DFT results

Ca3BCNCl2 (space group Pnma)
functional: r2SCAN meta-GGA
mean atoms-in-molecules (AIM) basin volume for Ca: 13.2 Å3
mean atoms-in-molecules (AIM) basin volume for B: 5.0 Å3
mean atoms-in-molecules (AIM) basin volume for C: 24.0 Å3
mean atoms-in-molecules (AIM) basin volume for N: 21.6 Å3
mean atoms-in-molecules (AIM) basin volume for Cl: 29.2 Å3